{"compound": "CoSi2", "space_group": "Fm-3m", "system": "interstitial Rh", "method": "r2SCAN", "remark": "not checked against measurements", "relative formation energy of Rh (most stable site = 0) under extreme Co-rich conditions, at which a native defect forms at no energy cost [eV]": 0.25, "relative formation energy of Rh (most stable site = 0) under extreme Si-rich conditions, at which a native defect forms at no energy cost [eV]": 1.19, "E_f − E_f,min for Rh sites at mid-range chemical potentials [eV]": 0.72}
{"compound": "NiSi", "space_group": "Pnma", "system": "Rh on Si's site", "method": "RPBE", "remark": "not checked against measurements", "relative formation energy of Rh (most stable site = 0) under extreme Ni-rich conditions, at which a native defect forms at no energy cost [eV]": 0.96, "relative formation energy of Rh (most stable site = 0) under extreme Si-rich conditions, at which a native defect forms at no energy cost [eV]": 4.70, "E_f − E_f,min for Rh sites at mid-range chemical potentials [eV]": 2.83}
{"compound": "cubic cobalt monosilicide", "space_group": "P213, #198", "system": "Rh on the Si site", "method": "PBEsol", "remark": "not checked against measurements; it's magnetic in only some functionals", "relative formation energy of Rh (most stable site = 0) under extreme Co-rich conditions, at which a native defect forms at no energy cost [eV]": 0.33, "relative formation energy of Rh (most stable site = 0) under extreme Si-rich conditions, at which a native defect forms at no energy cost [eV]": 4.41, "E_f − E_f,min for Rh sites at mid-range chemical potentials [eV]": 2.37}